{"compound": "RuSi", "space_group": "Pm-3m", "system": "Ir diffusing by the vacancy mechanism, on Si's site, paired with a vacancy of Si", "method": "RPBE on r²SCAN geometries", "remark": "not checked against measurements; an upper bound; activation energies built on it missed their lab check", "migration barrier in all three dimensions [eV]": 1.68, "energy of the highest solute–vacancy exchange transition state above the lowest-energy solute–vacancy pair [eV]": 1.44}